DFT results

We ran PBEsol on Ru3Mo3P2 (space group Pm, no. 6) (under 2 GPa pressure) and found that its density of states within about 0.2 eV of the Fermi level is 0.721 states/eV per atom.

When CdSiN2 (space group R3m, no. 160) is calculated with PBEsol, the volume is 12.1 Å³ per atom.

We ran PBE+D3 on theta-Al2O3 ((001)-plane biaxial strain: -2%) and found that its mean electron mass is 0.39 electron masses.

We ran rSCAN on Ga2Al2AsP3 (space group Fmm2) and found that its mean electron mass is 0.37 electron masses.

We ran HSE06@PBE on K2Au2I3Cl3 (space group Fmm2) and found that its calculated smallest direct gap is 0.902 eV.

We ran GFN1-xTB (tight binding) on ordered Sn0.25Ge0.125Si0.625 (space group Cmm2, no. 35) and found that its volume is 23.6 Å³ per atom.

When Cu2Sc (space group P6/mmm, no. 191) (under 3 GPa pressure) is calculated with PBEsol, the volume is 14.6 Å³ per atom.

When ordered Zr0.125Ti0.875N (space group P2/m, no. 10) is calculated with revPBE (remark: doubtful: it includes the strain energy of another functional's geometry), the energy of formation is -1.55 eV per atom.

We ran PET-OMAD-S (machine-learned potential) on Hf4CN3 (space group C2/m, no. 12) (C2/m ordered phase, 38% dissimilar pairs) and found that its volume is 11.6 Å³ per atom.

We ran revPBE on a nanosheet of SbOBr and found that its ionization potential is 6.43 eV.

When a nanosheet of CrCl3 (in-plane strain: +1.5%, biaxial) is calculated with PBEsol, the largest spin moment on one atom is 2.846 μB, the energy relative to the unstrained cell is 2.186 meV/atom and the mean in-plane stress, positive in tension is 0.711 N/m.

When Sn2Si4C3Ge3 (space group Cm, no. 8) is calculated with PET-OMat-S (machine-learned potential), the lowest optical phonon at the zone centre (negative if imaginary) is 44.58 cm⁻¹.